DFT results

Task: estimate the isotropic Eliashberg theory in PBEsol result for cubic Nb3Sn.
Answer: isotropic Migdal–Eliashberg critical temperature 33.7 K
Measurements on it find a superconducting temperature of 18.3 K (A15, record value).